Relaxed structures from a DFT study of the aqueous oxidation of the Si-Si bond of SiF2-Si on an edge of a ten-atom cage cut from silicon and capped with H, as on a (100) face (a cluster model of silicon) by ClO⁻; 3 further explicit waters

They can include metastable forms and fragments. Learned potentials proposed many of the starting structures.

The reactants' complex (1 Cl, 2 F, 20 H, 4 O and 10 Si atoms, charge -1, singlet), relaxed in B3LYP-D4 in a continuum of water:
37
pbc="F F F"
F -0.02 0.008 2.872
Si 0.876 0.453 1.592
F 2.177 1.118 2.338
Si 1.703 -1.361 0.36
Si 0.166 -2.176 -1.206
Si -0.738 -0.404 -2.442
Si 1.066 0.487 -3.663
Si 2.697 1.329 -2.195
Si 3.494 -0.415 -0.836
Si 1.757 3.031 -0.875
Si -0.079 2.176 0.322
Si -1.632 1.403 -1.249
O -1.904 -0.939 0.795
Cl -3.253 -1.63 0.026
O -3.212 -1.558 4.216
O -3.096 0.685 2.5
O -1.327 -2.833 2.539
H 2.191 -2.416 1.293
H -0.815 -3.121 -0.63
H 0.991 -2.958 -2.178
H -1.745 -0.921 -3.413
H 0.601 1.587 -4.554
H 1.683 -0.562 -4.522
H 3.837 1.896 -2.975
H 4.53 0.1 0.102
H 4.125 -1.456 -1.693
H 2.78 3.577 0.06
H 1.3 4.141 -1.757
H -0.645 3.214 1.231
H -2.985 1.196 -0.691
H -1.748 2.514 -2.244
H -3.246 -0.721 3.7
H -2.557 -2.094 3.716
H -2.604 0.116 1.829
H -2.426 1.279 2.866
H -0.457 -2.638 2.916
H -1.483 -2.111 1.854

The products' complex (1 Cl, 2 F, 20 H, 4 O and 10 Si atoms, charge -1, singlet), relaxed in B3LYP-D4 in a continuum of water:
37
pbc="F F F"
F -3.181 0.507 1.566
Si -2.062 -0.142 0.556
F -3.231 -1.165 -0.125
Si -1.496 0.744 -1.543
Si 0.545 1.897 -1.537
Si 2.306 0.457 -0.962
Si 2.447 -1.186 -2.633
Si 0.465 -2.444 -2.668
Si -1.34 -1.004 -3.104
Si 0.301 -3.593 -0.626
Si 0.269 -2.127 1.214
Si 2.091 -0.639 1.104
O -1.192 -1.355 1.243
Cl -1.124 3.815 4.535
O -1.46 3.645 1.461
O -0.803 1.105 1.377
O -0.407 0.857 3.958
H -2.593 1.654 -1.991
H 0.509 3.078 -0.632
H 0.83 2.402 -2.911
H 3.581 1.236 -0.944
H 3.608 -2.084 -2.376
H 2.658 -0.539 -3.959
H 0.539 -3.449 -3.77
H -2.61 -1.778 -3.162
H -1.11 -0.422 -4.459
H 1.487 -4.488 -0.508
H -0.921 -4.446 -0.606
H 0.366 -2.906 2.478
H 3.308 -1.492 1.255
H 2.083 0.326 2.236
H -1.353 3.797 2.437
H -0.78 4.194 1.041
H -0.63 0.946 2.359
H -1.045 2.082 1.327
H -0.593 1.792 4.234
H 0.538 0.724 4.133

An intermediate (1 Cl, 2 F, 20 H, 4 O and 10 Si atoms, charge -1, singlet), relaxed in B3LYP-D4 in a continuum of water:
37
pbc="F F F"
F -0.192 -2.092 2.375
Si 0.016 -1.173 1.01
F 1.63 -0.807 1.589
Si 0.766 -2.291 -0.919
Si -0.71 -1.913 -2.705
Si -1.037 0.39 -3.025
Si 1.041 1.329 -3.584
Si 2.556 0.995 -1.822
Si 2.819 -1.319 -1.509
Si 1.693 2.093 0.067
Si -0.375 1.157 0.668
Si -1.852 1.494 -1.118
O -1.773 -1.263 0.669
Cl -2.545 -2.829 0.59
O -1.256 0.332 4.685
O 1.458 0.577 4.059
O -3.187 -0.087 2.75
H 0.955 -3.758 -0.717
H -2.016 -2.594 -2.504
H -0.121 -2.458 -3.963
H -1.983 0.596 -4.163
H 0.889 2.788 -3.852
H 1.56 0.697 -4.83
H 3.872 1.599 -2.189
H 3.329 -1.892 -2.789
H 3.854 -1.581 -0.47
H 1.522 3.532 -0.293
H 2.663 2.037 1.194
H -0.891 1.841 1.888
H -1.951 2.945 -1.455
H -3.228 1.028 -0.791
H -1.386 -0.399 5.306
H -1.935 0.189 3.981
H 1.612 0.087 3.23
H 0.496 0.471 4.235
H -3.562 0.75 2.437
H -2.733 -0.471 1.965
